Calculations on rhombohedral Al1 Ba1 Cu2 (space group No. 166) with vdW-DF2 yield a lowest Γ-point phonon frequency excluding acoustic modes (imaginary reported as negative) of 62.42 cm-1.
With GGA-PBEsol, we obtain for tetragonal Ga1 La1 Mg1 Pd2 (space group No. 119) a room-temperature resistivity of 28.5 micro-ohm cm.
With GGA-PBEsol, we obtain for Mn2Hg2SeTe3 (space group P3m1) (remark: not the ground state; without LO-TO splitting) a highest Γ-point phonon frequency of 197 cm-1.
Calculations on trigonal Ag1 Cu2 Pd3 (space group No. 164) (+2.4% [11-20]/[0001] shear strain) with r²SCAN yield a mean density of states in a window of roughly ±0.2 eV centred on EF of 0.446 states/eV per atom, a strain energy Es of 1.113 meV/atom and a tangential stress of 1.083 GPa.